First-principles data

Q: What does r²SCAN+rVV10 on rescaled r²SCAN geometries give for C_i diffusion in tetragonal IrO2 (P4_2/mnm, #136) (at the energy minimum C displaces one O atom and sits on its lattice site) (remark: not checked against measurements)?
A: The classical energy barrier to three-dimensional migration (no ZPE) is 1.88 eV and the ZPE-corrected 3D migration barrier (ZPE from r2SCAN) is 1.85 eV.

Task: estimate the HSE06 result for the vacancy-Ca pair (V_Ga–Ca_Ga) in β-Ga2O3 (charge -1, spin 1/2, on the Ga site with 4 O at a mean 1.84 Å and the Ga site with 6 O at a mean 2.00 Å, about C1 symmetry, nucleus: Ga with 4 O at 1.80 to 1.97 Å, 2.71 Å from the atom with the most spin) (remark: the isotropic part lacks core polarization).
Answer: smallest-magnitude principal value of the ⁶⁹Ga hyperfine tensor -41.0 MHz, ⁶⁹Ga principal hyperfine coupling constant (second largest in magnitude) -42.8 MHz and ⁶⁹Ga principal hyperfine coupling constant (largest in magnitude) -46.6 MHz

Q: What does r²SCAN+rVV10 give for a loss peak (mostly the Si-O stretch of O bonded to Hf and Si) in the infrared difference spectrum (after less before, reacting groups only, field normal to the surface, 20 cm-1 line width) of the step O-HfCl3* + H → O-HfCl2* + HCl (earlier: HfCl4 binds at O-H and loses Cl as HCl) on (101)-oriented alpha-cristobalite SiO2 with 4.9 Q3 Si-OH surface sites per nm² (in-plane cell area of 1.6 nm²) (remark: not checked against measurements; the product may have lower forms)?
A: The lost infrared intensity, normalised to one cell and quoted for a single line of matching height is 240 km/mol.

Task: estimate the optB88-vdW//rev-vdW-DF2 result for the reaction HfH(cyclo[CCHCHCHCH])Cl* → Hf(cyclo[CCHCHCHCH])Cl* + H* on Hf/N-terminated HfN(100) (remark: this method puts whole depositions too far uphill).
Answer: reaction energy for separately adsorbed reactants and products 0.66 eV

Q: What does RPBE//rev-vdW-DF2 give for Zn(C2H5)2(ads) on Cl-precovered Ru(0001) with an Cl areal density of 5.9 × 10^14 cm⁻² (in-plane cell area 1.02 nm²) (remark: the same calculation in rev-vdW-DF2 missed its lab check on clean surfaces; an adsorbed state may be short-lived; only a state on top of the layer, and a chemisorbed one may have been missed)?
A: The E_ads (negative if bound) is 0.33 eV.

Task: estimate the HSE06 (partly with r²SCAN force constants) + T-matrix and Boltzmann transport result for B in an interstitial position in GaAs (1×10²⁰ cm⁻³ of defects in the -1 charge state, neglecting phonon-carrier scattering) (remark: the same calculation in r2SCAN missed its lab check on dopants that give free carriers; the defect's scattering is probably a little low; from a small supercell, whose images affect the defect strongly).
Answer: average inverse relaxation time for phonon-defect scattering at 0.5 THz 0.23 ns⁻¹, average inverse relaxation time for phonon-defect scattering at 1 THz 6.2 ns⁻¹, average inverse relaxation time for phonon-defect scattering at 1.5 THz 75 ns⁻¹, average inverse relaxation time for phonon-defect scattering at 2 THz 110 ns⁻¹, average inverse relaxation time for phonon-defect scattering at 3 THz 120 ns⁻¹ and average inverse relaxation time for phonon-defect scattering at 4 THz 88 ns⁻¹

Task: estimate the ωB97M-V//r²SCAN+rVV10 result for SiH(NMe2)3 adsorbed on bare monoclinic HfO2(001) (coverage 0.95 per nm², intact) (remark: not checked against measurements; the surface is metastable, as it has a lower form; at best metastable, as a reacted form is lower in r2SCAN+rVV10; a bond of the surface opens).
Answer: adsorption energy E_ads (negative = exothermic) -2.71 eV

Task: estimate the HSE06 result for an H interstitial near the SiO2/GaN(1-100) interface (d = 2.1 Å from interface 1 into a-SiO2, bonding: 1 O (q = +1), 1 Ga (q = -1)) (remark: one site in one model; the H stays a proton, with its electrons on the stack's own atoms).
Answer: net magnetic moment (spin only) in charge state 0 1 μB, shortest interatomic distance from the H atom to a bonded neighbour, O, charge state 0 0.965 angstrom, intrinsic atomic orbital charge, H atom, q = 0 0.39 e and Hirshfeld spin population of the most spin-polarized atom, Ga, charge state 0 0.50 μB